Simulation summary

Task: estimate the PBE result for BaUAu₄ [P6/mmm].
Answer: mean atomic volume 25.9 Å3/atom

Task: estimate the r²SCAN result for Cu₃MnFeS₄ [I4̄2m].
Answer: density ρ 4.59 g/cm^3, E_compound − E_competing phases 48 meV per atom and cohesive energy of the solid 4.00 eV/atom

Task: estimate the BEEF-vdW result for CaBr₂F₈ [P4/mcc].
Answer: formation energy from the elements -1.81 eV/atom

Task: estimate the r2SCAN+rVV10 result for Ca(HSO₄)₂·H₂O [C2].
Answer: magnetization M 0.00 μB/atom

Task: estimate the PBE result for AgLaO2 [P63/mmc].
Answer: density ρ 5.86 g/cm^3, E_compound − E_competing phases -22 meV per atom and cohesive energy of the solid 5.45 eV/atom

Task: estimate the r²SCAN result for La₄B₂Cl₅ [Immm] (treated as non-magnetic).
Answer: formation energy from the elements -1.84 eV/atom

Task: estimate the PBE result for V₂Rh₄GeAs [P4/mmm].
Answer: calculated E_gap 0.00 eV

Q: What does r²SCAN give for Li2Pd2Sn [R3m]?
A: The formation energy from the elements is -0.58 eV/atom.

Task: estimate the r²SCAN result for the ScMgIn (100) surface [Cmmm].
Answer: workfunction 3.98 eV

Task: estimate the HSE06 result for CaMg₄ZnP₄ [P3m1].
Answer: calculated E_g^dir 2.39 eV

Q: What does r2SCAN+U give for CrO(OH) [Pmn2₁]?
A: The density ρ is 4.51 g/cm^3.
In experiments on CrO(OH) (bracewellite, Pnma), the density is 4.286 g/cm³ (calculated from X-ray cell).

Q: What does PBE give for Na3Y3I2Br10 [P2/m]?
A: The density ρ is 2.66 g/cm^3, the E_compound − E_competing phases is 22 meV per atom and the cohesive energy of the solid is 3.51 eV/atom.